- La(CN2)Cl (P21/m): r2SCAN K_0 82 GPa
- NaMnAlF6 (P-31c): r2SCAN+U T_N 1.7 K, magnetic ordering temperature in the mean-field approximation 2.1 K, Curie-Weiss temperature θ_CW -1.0 K, width of the magnon spectrum 0.24 meV, maximum magnon velocity 0.11 km s⁻¹, minimum spin-wave velocity 0.09 km s⁻¹